Calculated properties

| crystal | functional | remark | energy change on dissociation at 0 K [eV] |
|---|---|---|---|
| the gas-phase dissociation GaFI2⁺ → GaI2 + F⁺ | ωB97M-V//ωB97X-D3(BJ) | not checked against measurements | 12.56 |
| gas-phase reaction CoCl$_{2}$Br⁻ → CoClBr⁻ + Cl | ωB97M-V//ωB97X-D3(BJ) | not checked against measurements | 3.67 |
| gas-phase dissociation SiCl2(NMe3)⁺ → SiCl(NMe3)⁺ + Cl | ωB97M-V//ωB97X-D3(BJ) | not checked against measurements | 2.82 |
| gas-phase cleavage of the parent ion YCl$_{2}$(NCO)⁺ into the fragment ion YCl(NCO)⁺ and atomic Cl | ωB97M-V//ωB97X-D3(BJ) | not checked against measurements | 1.44 |